DFT results

CuGa12Nb8Ni3 (space group No. 166) | DFT-r2SCAN | mean density of states in a window of roughly ±0.4 eV centred on E_F 0.431 states/eV per atom
Y2BiTe (space group Imma) | TM | mean density of states in a window of roughly ±0.4 eV centred on E_F 0.416 states/eV per atom
PdRu6Sn4 (space group P3m1) | vdW-DF2 | mean density of states in a window of roughly ±0.4 eV centred on E_F 1.084 states/eV per atom | spin polarisation of the electronic states near the Fermi level -13.04 % | highest spin moment of any atom 1.102 μ_B
BaC6Ta4 (space group No. 123), +2% uniaxial strain along [110], other dimensions held | SG4 | mean density of states in a window of roughly ±0.4 eV centred on E_F 0.555 states/eV per atom | E(ε) − E(0) 4.335 meV/atom | uniaxial stress (+ tensile, − compressive) 4.848 GPa
TiNb2MoS8 (space group Imm2), on the lattice of ZrNb2MoS8 | GFN1-xTB (tight binding) | mean density of states in a window of roughly ±0.4 eV centred on E_F 0.879 states/eV per atom
Co4Ge4Ta3 (space group No. 71) | MS-PBEl | mean density of states in a window of roughly ±0.4 eV centred on E_F 0.541 states/eV per atom
BaCdLaSrTe4 (space group No. 74), Imma order with 50% unlike pairs | WC (remark: doubtful: the average over energy may be far from the value at the Fermi level itself, and can even change the other way) | mean density of states in a window of roughly ±0.4 eV centred on E_F 0.442 states/eV per atom
TiWRu3Co2Ni (space group I212121), at 2 GPa | vdW-DF-cx | mean density of states in a window of roughly ±0.4 eV centred on E_F 1.001 states/eV per atom
Mn4NbTi3 (space group No. 69) | mBEEF | mean density of states in a window of roughly ±0.4 eV centred on E_F 1.094 states/eV per atom
Sr3CoZnO6 (space group R-3c), no spin | EV93 | mean density of states in a window of roughly ±0.4 eV centred on E_F 0.627 states/eV per atom
NbNi4Ru2Si10W (space group No. 5), at 1.5 GPa | DFT-PBEsol | mean density of states in a window of roughly ±0.4 eV centred on E_F 0.288 states/eV per atom
Cu2ZnGeS4 (space group Ama2) | DFT-PBEsol | mean density of states in a window of roughly ±0.4 eV centred on E_F 0.318 states/eV per atom
C2H6Cu (space group No. 14) | rVV10 | mean density of states in a window of roughly ±0.4 eV centred on E_F 0.095 states/eV per atom
Ti2Ta2Se7Te (space group Pm) | r2SCAN+D3(BJ) | mean density of states in a window of roughly ±0.4 eV centred on E_F 0.429 states/eV per atom
HfSc2Zn6Zr3 (space group No. 107), +2% biaxial strain in the (001) plane, other dimensions held | r2SCAN+SOC | mean density of states in a window of roughly ±0.4 eV centred on E_F 0.666 states/eV per atom
AgCo2Nb (space group No. 225) | DFT-PBEsol | mean density of states in a window of roughly ±0.4 eV centred on E_F 0.728 states/eV per atom
CrHfCN (space group I-4m2) | DFT-HSE06 | mean density of states in a window of roughly ±0.4 eV centred on E_F 0.117 states/eV per atom | spin polarisation of the electronic states near the Fermi level 21.65 % | highest spin moment of any atom 2.629 μ_B
Al9NiRu2Ta4 (space group No. 99), -4.5% biaxial strain in the (001) plane, other dimensions held | DFT-HSE06 | mean density of states in a window of roughly ±0.4 eV centred on E_F 0.452 states/eV per atom | E(ε) − E(0) 80.26 meV/atom | avg. in-plane stress (+ = tension) -20.91 GPa
C4H12AgN2O6 (space group No. 15) | vdW-DF-cx | mean density of states in a window of roughly ±0.4 eV centred on E_F 0.109 states/eV per atom
Hf6InPbZn4 (space group No. 139), +2% biaxial strain in the (001) plane | HSEsol | mean density of states in a window of roughly ±0.4 eV centred on E_F 0.554 states/eV per atom
LaVNO (space group P4/mmm) | LDA (VWN) | mean density of states in a window of roughly ±0.4 eV centred on E_F 0.768 states/eV per atom | highest spin moment of any atom 2.188 μ_B
CuFeNi2Pt (space group No. 8), R3m order with 20% unlike pairs | DFT-PBEsol | mean density of states in a window of roughly ±0.4 eV centred on E_F 1.167 states/eV per atom | spin polarisation of the electronic states near the Fermi level -48.86 % | highest spin moment of any atom 2.654 μ_B | E_rel (reference: Pm ordering, 47% unlike pairs) 18.35 meV/atom
BiSb2Sc3 (space group No. 194) | DFT-PBEsol | mean density of states in a window of roughly ±0.4 eV centred on E_F 0.275 states/eV per atom
Ag2Au8NbTa (space group No. 123) | rMS-RPBEl | mean density of states in a window of roughly ±0.4 eV centred on E_F 0.461 states/eV per atom